First-principles data

- osmium (P6_3/mmc), O at an interstitial site, O absorbed from O2 gas into its preferred site, coordinated to 4 Os: PBEsol on rescaled r²SCAN geometries (remark: the same calculation in r2SCAN missed its lab check on heats of solution) solution energy E_sol excluding zero-point energy 2.53 eV, impurity solution energy after r2SCAN zero-point correction 2.62 eV
- vdW heterobilayer (top layer PtS2, bottom layer GaS, parallel orientation, AbbA CaB stacking), stacking sequence read from the bottom up, capital letters denote anions, lattice-matched by strain: rev-vdW-DF2 (remark: not checked against measurements) electrostatic potential offset between vacuum plateaus (top minus bottom) -108.6 mV, rigid-layer shear mode frequency 17.1 cm⁻¹, wavenumber of the rigid-layer breathing mode 30.1 cm⁻¹
- non-crystalline InGaZnO4 formed by cooling at 3 kelvin per picosecond, O atom (neighbours Ga at 1.95 Å (which has 4 O), Ga at 2.00 Å (4 O), In at 2.07 Å (4 O), Zn at 2.11 Å (5 O); 2.44 Å from the defect) at an O vacancy (charge +2; the missing O was bonded to 2 In, 1 Ga and 1 Zn; nearest metals Zn at 2.0 Å, In at 2.4 Å, Ga at 2.6 Å, In at 2.8 Å and Zn at 3.2 Å): HSE06 ΔSCF on r²SCAN geometries (remark: not checked against measurements; a learned potential made the glass; without the cell's charged background, about 0.2 eV higher per unit of positive charge) ΔEB(O 1s) with respect to the pristine-film O average 1.16 eV
- the gas-phase dissociative ionization e⁻ + SbF2Br → SbF2 + Br⁺ + 2 e⁻: B2GP-PLYP-D3(BJ)//ωB97X-D3(BJ) (remark: not checked against measurements) thermochemical threshold Eth(0 K) 14.68 eV
- one H sitting in an O vacancy of amorphous In-Ga oxide having In:Ga = 1:2, H attached to In (1.87 Å) and a second In (1.96 Å), 2.39 Å from the closest O, charge state q = 0: r²SCAN (remark: a learned potential made the glass) Bader charge of the hydrogen atom -0.44 e
- tetragonal (P42/nmc) HfO2 with Y on 3.12% of the cation sites and F on 1.56% of the anion sites, stress-free, one quasi-random Hf31YO63F cell: GGA-PBEsol (remark: the same calculation in r2SCAN+rVV10 missed its lab check) energy relative to the polar orthorhombic Pca2_1 phase 72.8 meV per formula unit
- purple plague (Fm-3m), H at an interstitial site, another low-lying configuration, hydrogen surrounded by 1 gold and 2 aluminum atoms, 1.56 Å from the nearest aluminum position in the pristine host: r²SCAN net Bader charge of hydrogen -0.63 e, H Bader volume 6.7 Å^3
- unsupported 5-cation-layer (111) slab cleaved from ferroelectric o-HfO2 (Pca21), polar along c, each face carrying 4 HF per 45 Å² surface cell: r²SCAN+rVV10 (remark: the same calculation in HSE06 missed its lab check; some molecules are loosely bound and turn easily; sensitive to the arrangement of H; the k-mesh can miss a band edge) E_vac − E_VBM(bulk) at the positive polar surface 6.42 eV, ionization energy from the bulk VBM at the negative polar surface 9.04 eV
- interstitial H in amorphous In-Zn oxide (In:Zn = 5:1), 174-atom sample no. 5, Fermi level at the conduction band minimum, against ½H2: r²SCAN (remark: a learned potential made the glass; not checked against measurements) formation energy of the most favorable site in the +1 charge state -1.77 eV, minimum formation energy across sites in the -1 charge state, excluding non-hydride configurations at -1 1.01 eV
- the reaction Mo((CH3)3CN)2(N(CH3)2)2* → Mo((CH3)3CN)2(N(CH3)2)* + N(CH3)2* on Mo(321): optB88-vdW//rev-vdW-DF2 (remark: the same calculation in rev-vdW-DF2 missed its lab check) activation barrier relative to the adsorbed reactant 0.30 eV, saddle-point energy with respect to the gaseous reactant -4.38 eV
- InP (F-43m) with S on 3.12% of the P sites (6.1×10²⁰ cm⁻³), periodic array of neutral dopants, at the undoped r2SCAN+rVV10 lattice, no spin-orbit coupling: LAK on r²SCAN geometries (remark: not checked against measurements) rigid-band EF − E_CBM of the pure host at equal electron concentration 0.819 eV, Fermi-level DOS of the undoped crystal in the rigid-band approximation (RBA) at the same electron density n 5.2e+21 per eV per cm³
- hydrogen interstitial (H_i) in a-In-Ga-Zn-O with In:Ga:Zn = 1:2:1, 171-atom supercell, sample 8, EF at the CBM, referenced to ½H2: DD-PBE0 (remark: a learned potential made the glass; the activation energy is too high, to judge by measurements) formation energy of the most stable site plus percolation barrier for migration, charge +1 1.08 eV
- amorphous In-Ga-Zn-O (In:Ga:Zn = 1:1:4), H atom (neighbours Ga at 1.53 Å (which has 3 O), In at 2.32 Å (5 O); nearest O at 2.09 and 2.52 Å) at interstitial H (charge -1; as H on metal; nearest metals Ga at 1.5 Å, In at 2.3 Å, Zn at 2.5 Å, Zn at 2.5 Å and Zn at 3.1 Å): LAK on r²SCAN geometries (remark: such values missed their lab check, which had only other elements; a learned potential made the glass; usually not the lowest form at this charge; includes a lasting rearrangement of the glass) ²H quadrupole coupling constant C_Q 0.085 MHz, EFG asymmetry parameter η 0.15
- aqueous reaction SiF3-NHSiH3 + NH2O⁻ (Si–N scission, SiN_x cluster model), 1 M etchant, 3 more waters treated explicitly, associative channel: ωB97M-V/C-PCM//B3LYP-D4 (remark: this method missed its lab check) Gibbs free energy of the third intermediate (adduct) relative to the separated reactants at 25 °C -44.4 kJ/mol, free energy of the adduct INT4 relative to the isolated reactants at 25 °C -58.0 kJ/mol, ΔG for forming the fifth intermediate, an adduct, from the separate reactants at 25 °C -84.8 kJ/mol, ΔG(separated reactants → product complex) at 25 °C -98.6 kJ/mol
- O vacancy near the interface of amorphous Al2O3 on cubic bixbyite In2O3(001), 0.0 Å into the amorphous Al2O3 from interface 2, total charge +1, reaction: H in the O vacancy → the vacancy + H on a nearby anion: HISS (remark: one path at one site in one model; not checked against measurements) Ea,fwd 2.14 eV
- dehydrated surface of amorphous SiO2 bearing strained, exposed Si centers and 1.4 free OH groups per square nanometer, MoO2Cl2 adsorbed on a full inhibitor layer of aniline (bound by aniline → C6H6N* + H*; 1.4 per nm²), less one molecule per cell,, 1.45 nm² periodic slab model: HSE06-D3(BJ)//r²SCAN+rVV10 (remark: not checked against measurements; its electronic state is in doubt; one patch of a glass that a learned potential made; the slab has a lower form) non-dissociative adsorption energy (negative if bound) -0.75 eV
- Lu2Pd2In (P4/mbm), r²SCAN geometry: LAK ρ₀λ product along a (constant mean free path approximation) 26.5 ×10⁻¹⁶ Ω m², (ρ₀λ)_c, constant mean free path 15.8 ×10⁻¹⁶ Ω m², resistivity × mean free path (constant MFP, based on direction-averaged conductivity) 21.6 ×10⁻¹⁶ Ω m²
- a Si dangling bond (backed by three C) near the interface of SiO2 on the polar faces of 4H-SiC (model 3), 0.6 Å into the 4H-SiC from interface 1, the Si face, (0001), of 4H-SiC against SiO2, total charge 0, reaction: Si-H → bare Si + H in a nearby bond: HISS (remark: one path at one site in one model; the bonds that change differ from those named; the same calculation in HSE06 missed its lab check) Ea,fwd 4.50 eV, reverse activation energy 0.29 eV, ΔE_rxn 4.21 eV
- amorphous In-Ga-Zn-O (In:Ga:Zn = 1:1:2), Ga atom (bonded to 4 O at 1.85 to 1.92 Å), sample 3, generated by quenching, no defect introduced: HSE06 on r²SCAN geometries (remark: such values missed their lab check; a learned potential made the glass) ⁷¹Ga NMR quadrupolar coupling parameter C_Q 18.0 MHz
- water-solvated [MgF(OH)(H2O)4] complex, geometry: octahedral, multiplicity: 1: B3LYP-D4/C-PCM with 12 explicit outer waters Mg–F bond length (avg.) 1.991 Å, d_avg(Mg–OH) 2.049 Å, mean Mg–O(water) bond distance 2.126 Å, number of H-bonds donated to outer-shell waters 8, number of H-bonds accepted by the solute from the outer waters 5
- SrPd2P2 (I4/mmm), r²SCAN geometry: LAK average Fermi velocity 6.88 ×10⁵ m/s
- reaction 3 Ir(Me-amd)(CO)2(g) + 5 SiH3N(CH3)2(g) → Ir3Si5(s) + 3 CH3CHNCH3(g) + 5 CH3NCH2(g) + 3 HCN(g) + 6 CO(g) + 23/2 H2(g), Me-amd: N,N'-dimethylacetamidinate: r²SCAN+rVV10//rev-vdW-DF2 (remark: this method missed its lab check, putting depositions too far uphill) electronic contribution to the reaction energy 11.91 eV, Gibbs free energy of reaction at 200 °C and 1 bar partial pressure of each gas -2.99 eV, Gibbs free energy of reaction at 300 °C and 1 bar partial pressure of each gas -5.62 eV, Gibbs free energy of reaction at 400 °C and 1 bar partial pressure of each gas -8.26 eV
- single Ni atom adsorbed on Ni(100): transition-state theory on r²SCAN+rVV10 with RPBE's prefactor (remark: this method missed its lab check on barriers) single-path hopping rate in the most favourable direction at 25 °C 0.53 s⁻¹, single-path hopping rate in the most favourable direction at 100 °C 200 s⁻¹, single-path hopping rate in the most favourable direction at 250 °C 170000 s⁻¹, single-path hopping rate in the most favourable direction at 400 °C 7.4e+06 s⁻¹
- Si(100)-(2×1), with one H on each dimer atom, after replacing 6.8 H per nm² by Cl, removal of one surface atom as SiCl4(g), 1.18 nm² cell: rev-vdW-DF2//r²SCAN+rVV10 (remark: not checked against measurements; an upper bound) removal energy at the easiest site found, with any ligands taken from the surface 5.40 eV
- amorphous In-Ga oxide (In:Ga = 3:1), O atom (bonded to 3 In; to 4 In without the defect; 3.39 Å from the defect) at an O vacancy holding one H (charge -1; as H on metal; the missing O was bonded to 3 In and 1 Ga; nearest metals In at 2.1 Å, Ga at 2.2 Å, In at 2.5 Å, In at 2.7 Å and In at 3.7 Å): r²SCAN (remark: not checked against measurements; a learned potential made the glass; it may ionize in a larger cell; metals trap two of the electrons, and in HSE06 such forms are almost never as stable as charge +1; without the cell's charged background, about 0.2 eV higher per unit of positive charge; with the core hole its sign may differ) O 1s BE shift (initial state only) vs. mean O BE of the defect-free film -0.05 eV, initial-state oxygen 1s core-electron binding energy minus that of the same atom without the defect 0.00 eV
- gas-phase dissociation AcOMe → CH3OCO + CH3, parent molecule: methyl acetate: PBE0-D3(BJ)//ωB97X-D3(BJ) (remark: not checked against measurements) bond cleavage energy at 0 K 3.96 eV
- tungsten (Im-3m), vacancy-assisted Na migration, substituting for W, as a complex with a vacant W site: r²SCAN (remark: not checked against measurements) migration energy for three-dimensional diffusion 1.85 eV, E_saddle,max (solute hops) − E_min (solute–vacancy pair) 0.43 eV, binding energy of the solute–vacancy pair (positive values mean binding) 0.31 eV
- Rh + Tl system (two neutral atoms in free space), spin-polarized (unrestricted), lowest state found: scalar-relativistic ωB97M-V (remark: unlike r2SCAN's) net number of unpaired spins at a separation of 1 Å 0.00
- ruthenium monosilicide (Pm-3m), Pt on the Ru site: r²SCAN + defect scattering theory (remark: not checked against measurements; may not be converged with the cell's size; spin-orbit coupling would change it) specific residual resistivity (dilute limit) 1.61 μΩ cm per at.%
- Al5W (P6_322): RPBE + defect scattering theory (remark: not checked against measurements; this defect holds the excess only below a site fraction of about 7e-11 at 400 °C; only the initial slope, as a whole at.% may add far less; may not be converged with the cell's size) residual resistivity per at.% of excess W (dilute limit, with Al vacancy as the compensating defect, at the 6g Al site) 69.0 μΩ cm
- gas-phase dissociative ionization e⁻ + IrCp(CO)(CNMe) → IrCp(CO) + CNMe⁺ + 2 e⁻, CNMe: methyl isocyanide: B2GP-PLYP-D3(BJ)//ωB97X-D3(BJ) (remark: not checked against measurements; a ground state's spin is unsure) thermochemical threshold Eth(0 K) 14.57 eV
- Co(CH3)Cl* → CoCl* + CH3* on Co(0001): RPBE//rev-vdW-DF2 (remark: this method puts whole depositions too far uphill) reaction energy for separately adsorbed reactants and products -0.19 eV